Q: What does PET-MAD-S 1.6 (machine-learned potential) give for AlBN₂ (Cm)?
A: The volume per atom is 9 Å³/atom.

Task: estimate the r²SCAN result for Li5F3Cl2 (R-3m) (at 6 GPa).
Answer: a-axis lattice constant 3.105 angstrom, cell length c 36.92 angstrom, theoretical density 2.627 g cm⁻³, mean NN distance 2.128 angstrom, minimum first-shell distance around Cl 2.345 angstrom and distance from chlorine to the furthest atom in its first coordination sphere 2.345 angstrom